PBEsol + transition-state theory with r²SCAN vibrations gives the Al_i defect in tantalum trialuminide (#139) (TiAl3 prototype, Pearson symbol tI8) (remark: the same calculation in r2SCAN missed its lab check on diffusion in compounds) a log10 of the defect's own diffusion coefficient in cm²/s at 300 °C (in the basal plane) of -11.5.
r²SCAN + transition-state theory with r²SCAN vibrations predicts that interstitial Ir in IrSi (Pnma) (remark: this method missed its lab check on diffusion in compounds; the perfect crystal would probably distort at 0 K; a lower path may exist; the crystal distorts easily, so it may depend on the cell) has a log10 of the defect's own diffusion coefficient in cm²/s at 300 °C (along c) of -19.9.
RPBE + transition-state theory with r²SCAN vibrations gives V_TaV_Si in ditantalum silicide (#140) (remark: the same calculation in r2SCAN missed its lab check on diffusion in compounds) a log10 of the defect's own diffusion coefficient in cm²/s at 300 °C (in the basal plane) of -13.9.
RPBE + transition-state theory with r²SCAN vibrations predicts that a single silicon atom adsorbed on the Si/Ta-terminated (11-20) facet of TaSi2 in the C40 structure (unreconstructed surface, lowest-energy termination) (remark: the same calculation in r2SCAN missed its lab check on pure metals' adatoms; this ideal face wouldn't be stable in equilibrium) has a log10 of the defect's own diffusion coefficient in cm²/s at 300 °C (along [001]) of -12.0.
PBEsol + transition-state theory with r²SCAN vibrations predicts that the Sc adatom on Al/Sc-terminated C15 Al2Sc(110) (unreconstructed surface, lowest-energy termination) (remark: the same calculation in r2SCAN missed its lab check on pure metals' adatoms; its lowest form is Sc on Al's site plus Al adatom; a lower path may exist; no saddle was resolved above the path's highest minimum; the saddle point is unconfirmed; uses lower magnetic states in which it wasn't relaxed; this ideal face wouldn't be stable in equilibrium) has a log10 of the defect's own diffusion coefficient in cm²/s at 300 °C (across [-110]) of -19.4, a log10 of the surface mass-transport diffusivity δD in cm³/s at 100 °C (across [-110], stoichiometric crystal) of -45.8, a log10 of the surface mass-transport diffusivity δD in cm³/s at 300 °C (across [-110], stoichiometric crystal) of -32.7 and a log10 of the surface mass-transport diffusivity δD in cm³/s at 400 °C (across [-110], stoichiometric crystal) of -29.1.
r²SCAN + transition-state theory with r²SCAN vibrations gives the Al atom adsorbed on Al-terminated C15-Al2Lu(111) (unreconstructed surface, lowest-energy termination) (remark: this method missed its lab check on pure metals' adatoms; uses lower magnetic states in which it wasn't relaxed) a log10 of the defect's own diffusion coefficient in cm²/s at 300 °C of -9.5, a log10 of the surface mass-transport diffusivity δD in cm³/s at 100 °C (stoichiometric crystal) of -33.8, a log10 of the surface mass-transport diffusivity δD in cm³/s at 300 °C (stoichiometric crystal) of -25.3 and a log10 of the surface mass-transport diffusivity δD in cm³/s at 400 °C (stoichiometric crystal) of -22.9.
PBEsol + transition-state theory with r²SCAN vibrations predicts that Al_Au–V_Au defect complex in AlAu (#11) (β = 92°) (remark: the same calculation in r2SCAN missed its lab check on diffusion in compounds; a lower path may exist; the path runs obliquely to this direction) has a log10 of the defect's own diffusion coefficient in cm²/s at 300 °C (across (001)) of -13.7.
r²SCAN + transition-state theory with r²SCAN vibrations gives the Si_i defect in niobium disilicide (#180) (remark: this method missed its lab check on diffusion in compounds) a log10 of the defect's own diffusion coefficient in cm²/s at 300 °C (along c) of -6.7.
r²SCAN + transition-state theory with r²SCAN vibrations gives the Al vacancy on Al-terminated θ-CuAl2(211) (ideal cut, lowest-energy termination) (remark: this method missed its lab check on pure metals' adatoms; this ideal face wouldn't be stable in equilibrium) a log10 of the defect's own diffusion coefficient in cm²/s at 300 °C (across [-111]) of -6.8, a log10 of the surface mass-transport diffusivity δD in cm³/s at 100 °C (across [-111], stoichiometric crystal) of -22.8, a log10 of the surface mass-transport diffusivity δD in cm³/s at 300 °C (across [-111], stoichiometric crystal) of -18.1 and a log10 of the surface mass-transport diffusivity δD in cm³/s at 400 °C (across [-111], stoichiometric crystal) of -16.8.
r²SCAN + transition-state theory with r²SCAN vibrations predicts that the Zr adatom on Al-terminated D023 Al3Zr(112) (unreconstructed surface, lowest-energy termination) (remark: this method missed its lab check on pure metals' adatoms; a lower path may exist; may include the magnetism of the slab's underside; uses lower magnetic states in which it wasn't relaxed) has a log10 of the defect's own diffusion coefficient in cm²/s at 300 °C (across [-110]) of -17.6, a log10 of the surface mass-transport diffusivity δD in cm³/s at 100 °C (across [-110], stoichiometric crystal) of -58.5, a log10 of the surface mass-transport diffusivity δD in cm³/s at 300 °C (across [-110], stoichiometric crystal) of -40.9 and a log10 of the surface mass-transport diffusivity δD in cm³/s at 400 °C (across [-110], stoichiometric crystal) of -36.0.
PBEsol + transition-state theory with r²SCAN vibrations gives the Zr_i defect in AlZr3 (#221) (remark: the same calculation in r2SCAN missed its lab check on diffusion in compounds; its lowest form is Zr on Al's site plus Al interstitial) a log10 of the defect's own diffusion coefficient in cm²/s at 300 °C of -7.1.
PBEsol + transition-state theory with r²SCAN vibrations predicts that the silicon vacancy defect on the (011)-oriented surface of MnP-type NiSi terminated by Si atoms (unreconstructed surface, lowest-energy termination) (remark: the same calculation in r2SCAN missed its lab check on pure metals' adatoms; a lower path may exist) has a log10 of the defect's own diffusion coefficient in cm²/s at 300 °C (across [100]) of -12.0, a log10 of the surface mass-transport diffusivity δD in cm³/s at 100 °C (across [100], stoichiometric crystal) of -36.2, a log10 of the surface mass-transport diffusivity δD in cm³/s at 300 °C (across [100], stoichiometric crystal) of -26.9 and a log10 of the surface mass-transport diffusivity δD in cm³/s at 400 °C (across [100], stoichiometric crystal) of -24.4.